DFT results

compound	symmetry	case	functional	result
TaRhNiCu (100) surface	No. 119	d_slab = 7.6 Å	WC	E_vac − E_F 4.37 eV
CaF2-type cobalt disilicide	-	As_Co, substituted fraction x = 1/8	MACE-MPA-0 (machine-learned potential)	ΔE_sub 3.64 eV
Sr3Ta2TiO9	No. 164	N_O (next to 2 Ta), doped with 11.1% nitrogen	r²SCAN	lattice constant a 5.646 Å; lattice constant c 6.914 Å; mean dopant-site bond length (CN = 2) 1.966 Å; change in average atomic volume -0.143 %
RuPtNi2Al2	-	(110) film, about 8 Å thick, with Cu for the outermost Al	HSE06	DOS near E_F (about ±0.2 eV) 0.381 states/eV per atom; spin polarisation in the vicinity of the Fermi level -15.09 %; maximum local spin moment 1.657 μ_B